1. ZnAl2Se4 in Fd-3m: DFT-r2SCAN Zn root mean square displacement (1D RMSD) at 0 K 0.047 Å, Al root mean square displacement (1D RMSD) at 0 K 0.054 Å, Se root mean square displacement (1D RMSD) at 0 K 0.040 Å
2. rhombohedral AlCmO3 in R-3c, #167: DFT-r2SCAN Al root mean square displacement (1D RMSD) at 0 K 0.041 Å, root-mean-square displacement of Cm along one axis at 0 K 0.029 Å, O root mean square displacement (1D RMSD) at 0 K 0.054 Å
3. triclinic BaNiP2O7 (barium nickel pyrophosphate) in P-1, #2: r2SCAN+U Ba root mean square displacement (1D RMSD) at 0 K 0.038 Å, Ni root mean square displacement (1D RMSD) at 0 K 0.042 Å, P root mean square displacement (1D RMSD) at 0 K 0.041 Å, O root mean square displacement (1D RMSD) at 0 K 0.059 Å
4. tetragonal AsCa4OP in I4mm, #107: DFT-r2SCAN Ca root mean square displacement (1D RMSD) at 0 K 0.054 Å, As root mean square displacement (1D RMSD) at 0 K 0.044 Å, P root mean square displacement (1D RMSD) at 0 K 0.055 Å, O root mean square displacement (1D RMSD) at 0 K 0.063 Å
5. orthorhombic magnesium cadmium sulfide MgCd2S3 in Imm2, #44: DFT-r2SCAN Mg root mean square displacement (1D RMSD) at 0 K 0.060 Å, Cd root mean square displacement (1D RMSD) at 0 K 0.046 Å, S root mean square displacement (1D RMSD) at 0 K 0.053 Å
6. CH4N3Rb in Pnma: r2SCAN+rVV10 Rb root mean square displacement (1D RMSD) at 0 K 0.054 Å, C root mean square displacement (1D RMSD) at 0 K 0.060 Å, N root mean square displacement (1D RMSD) at 0 K 0.075 Å, H root mean square displacement (1D RMSD) at 0 K 0.134 Å
7. tetragonal barium hafnium oxide Ba4Hf3O10 in I4/mmm, #139: DFT-r2SCAN Ba root mean square displacement (1D RMSD) at 0 K 0.036 Å, Hf root mean square displacement (1D RMSD) at 0 K 0.027 Å, O root mean square displacement (1D RMSD) at 0 K 0.062 Å
8. trigonal silver palladium sulfide AgPd2S3 in P-3m1, #164: DFT-r2SCAN Ag root mean square displacement (1D RMSD) at 0 K 0.048 Å, Pd root mean square displacement (1D RMSD) at 0 K 0.037 Å, S root mean square displacement (1D RMSD) at 0 K 0.051 Å